Crystal, Symmetry, System, Theory, "Formation energy of the defect with the Fermi level at mid-gap, under growth conditions that favour it [eV]"
trigonal Al14As3P11, P3, silicon dopant on a phosphorus site, "the study of a defect (r2SCAN+rVV10, against HSE06's band edges, with one trapped carrier's self-interaction removed)", 0.95
Cu2BeSiTe4, I-42m, interstitial H, "the study of a defect (r2SCAN, against HSE06's band edges)", 1.59
Be4PoTe3, I-42m, interstitial H, "the study of a defect (r2SCAN+rVV10, against HSE06's band edges)", 1.68
monoclinic GeNb2O6, Cc, nitrogen dopant on an oxygen site, "the study of a defect (r2SCAN, against HSE06's band edges, with one trapped carrier's self-interaction removed)", 2.00
tetragonal InAl2Sb3, P-4m2, interstitial hydrogen atom, "the study of a defect (r2SCAN+rVV10, against HSE06's band edges)", 1.55
tetragonal Zn2SnS4, I-4, copper dopant on a zinc site, "the study of a defect (r2SCAN, against HSE06's band edges, with one trapped carrier's self-interaction removed)", 0.43
wurtzite MgTe, -, antimony dopant on a tellurium site, "the study of a defect (r2SCAN+rVV10, against HSE06's band edges)", 0.81
monoclinic ZnUO4, P2/c, lithium dopant on a zinc site, "the study of a defect (r2SCAN, against HSE06's band edges)", 0.70
Al8As6S3, Cmc21, Ge on As's site, "the study of a defect (r2SCAN+rVV10, against HSE06's band edges, with one trapped carrier's self-interaction removed)", 0.62
monoclinic GaAlB2O6, C2/c, fluorine dopant on an oxygen site, "the study of a defect (r2SCAN, against HSE06's band edges)", 1.05
orthorhombic Zn3AlAsS3, Pmn21, phosphorus dopant on a sulfur site, "the study of a defect (r2SCAN, against HSE06's band edges)", 0.24
orthorhombic CaAgSF, Pccm, sodium dopant on a calcium site, "the study of a defect (r2SCAN, against HSE06's band edges)", -0.21